Calculated properties

* methylated a-SiO₂ (SiOCH model) with 2.8 Si-CH₃ and 1.4 OH per nm², reaction O-[C3H9Si]* + MoO2Cl2 → O-MoOCl2(O[C3H9Si])* at a full inhibitor layer of (dimethylamino)trimethylsilane (bound by SiMe3(NMe2) + H* → SiC3H9* + C2H7N; 0.7 per nm²), 1.45 nm² supercell: HSE06-D3(BJ)//r2SCAN+rVV10 (remark: not checked against measurements; one patch of a glass that a learned potential made; the slab may have a lower form) ETS − E(separated reactants) 0.98 eV, barrier height measured from the adsorbed state 1.64 eV, energy change of reaction from isolated reactants to adsorbed products -0.70 eV
* Ru (0001), bare, reaction Ru(PhEt)(Et-chd) → Ru(PhEt)* + Et-chd* (Ru(PhEt)(Et-chd) = (1-ethyl-1,4-cyclohexadiene)(ethylbenzene)ruthenium) at a full inhibitor layer of trimethoxy(propyl)silane (bound by Si(nPr)(OMe)3 → SiC6H15O3* + ½ H2; 1.9 per nm²), 1.57 nm² supercell: rev-vdW-DF2//r2SCAN+rVV10 (remark: not checked against measurements; a higher saddle may lie on the way; from a constrained structure, not a true saddle; the inhibitors move aside, over an unknown barrier) ETS − E(separated reactants) 2.32 eV, barrier height measured from the adsorbed state 3.05 eV, transition-state destabilization by the inhibitor (positive if raised), inhibited minus uninhibited surface at their respective best sites 3.98 eV
* amorphous Si3N4 with 4.3 NH2 and 4.3 NH per nm², reaction Ru(tmm)(CO)3 → Ru(tmm)(CO)2* + CO (Ru(tmm)(CO)3 = tricarbonyl(trimethylenemethane)ruthenium) at a full inhibitor layer of benzenethiol (bound by PhSH + NH2* → C6H5S* + NH3; 3.4 per nm²), 1.16 nm² cell: r2SCAN+rVV10 (remark: not checked against measurements; a higher saddle may lie on the way; from a constrained structure, not a true saddle; its edge-sharing tetrahedra may be unusually reactive; one patch of a glass that a learned potential made; the slab has a lower form) ETS − E(separated reactants) 2.59 eV, barrier height measured from the adsorbed state 3.09 eV, transition-state destabilization by the inhibitor (positive if raised), inhibited minus uninhibited surface at their respective best sites 1.67 eV
* amorphous Al2O3 with 7.2 OH per nm², reaction O-H* + MoCl5 → O-MoCl4* + HCl at a full inhibitor layer of hexafluoroacetylacetone (enol) (bound by Hhfac + OH* → C5HO2F6* + H2O; 2.7 per nm²), less one molecule per cell,, 1.11 nm² cell: r2SCAN+rVV10 (remark: not checked against measurements; one patch of a glass that a learned potential made; the slab has a lower form) ETS − E(separated reactants) -0.41 eV, barrier height measured from the adsorbed state 0.61 eV, transition-state destabilization by the inhibitor (positive if raised), inhibited minus uninhibited surface at their respective best sites 0.91 eV, energy change of reaction from isolated reactants to adsorbed products -0.41 eV, ΔE_rxn (separated reactants → separated products) -0.67 eV
* bare W(110), reaction [C11H19O2]* + HfCl4 → Cl* + [C11H19O2]HfCl3* at a full inhibitor layer of 2,2,6,6-tetramethyl-3,5-heptanedione (enol) (bound by Hthd → C11H19O2* + ½ H2; 1.3 per nm²), 1.48 nm² cell: rev-vdW-DF2//r2SCAN+rVV10 (remark: not checked against measurements; from a constrained structure, not a true saddle; the top may be a constrained point on the way into the layer) ETS − E(separated reactants) 0.38 eV
* amorphous HfO₂ with 6.7×10¹⁴ OH/cm², reaction [C6H13S]* + Hf(NMe2)4 → NMe2* + [C6H13S]Hf(NMe2)3 (Hf(NMe2)4 = tetrakis(dimethylamido)hafnium) at a full inhibitor layer of hexanethiol (bound by HexSH + OH* → C6H13S* + H2O; 4.2 per nm²), 1.19 nm² supercell: rev-vdW-DF2//r2SCAN+rVV10 (remark: not checked against measurements; from a constrained structure, not a true saddle; one patch of a glass that a learned potential made; the constraint may raise the top; the products lie above the transition state) ETS − E(separated reactants) 1.64 eV